Calculated properties

Within DFT (r2SCAN), SrPt3As [P4mm] is found to have a states at Fermi level with spin-orbit coupling of 0.61 per eV per atom.
Within DFT (r2SCAN), Y$_3$NiPt$_2$Zn$_3$ [P-62m, No. 189] is found to have a states at Fermi level with spin-orbit coupling of 0.68 per eV per atom and a cohesive energy with spin-orbit coupling of 4.33 eV/atom.
Ba$_3$InTe$_2$O$_9$ [P-3m1, No. 164] was studied in DFT (r2SCAN), where its states at Fermi level with spin-orbit coupling equals 0.19 per eV per atom.
full-Heusler LiIrGa$_2$ was studied in DFT (r2SCAN), where its states at Fermi level with spin-orbit coupling equals 0.36 per eV per atom.
Ti$_6$Pt$_7$Al$_{16}$ [Fm-3m, No. 225] was studied in DFT (r2SCAN), where its states at Fermi level with spin-orbit coupling equals 0.27 per eV per atom and its cohesive energy with spin-orbit coupling equals 5.06 eV/atom.
CaIr$_4$Si$_2$ [P4$_2$/mnm, No. 136] was studied in DFT (r2SCAN), where its states at Fermi level with spin-orbit coupling equals 0.56 per eV per atom and its cohesive energy with spin-orbit coupling equals 5.98 eV/atom.
Hf$_3$MoB$_4$ [Pm, No. 6] was studied in DFT (r2SCAN), where its states at Fermi level with spin-orbit coupling equals 0.34 per eV per atom.
HfCo$_4$Cu [F-43m, No. 216] was studied in DFT (r2SCAN), where its states at Fermi level with spin-orbit coupling equals 1.05 per eV per atom and its cohesive energy with spin-orbit coupling equals 4.85 eV/atom.
Within DFT (r2SCAN), HfTiNbPt [P4mm] is found to have a states at Fermi level with spin-orbit coupling of 0.79 per eV per atom and a cohesive energy with spin-orbit coupling of 6.10 eV/atom.
Sr$_2$MgAg$_3$Bi$_4$ [P-4m2, No. 115] was studied in r2SCAN+rVV10, where its states at Fermi level with spin-orbit coupling equals 0.15 per eV per atom.
Within DFT (r2SCAN), Mg5NiAu4 [P4/mmm] is found to have a states at Fermi level with spin-orbit coupling of 0.31 per eV per atom.
Within r2SCAN+rVV10, Tl$_3$PaNp$_2$S$_6$ [C2/m, No. 12] is found to have a states at Fermi level with spin-orbit coupling of 0.48 per eV per atom.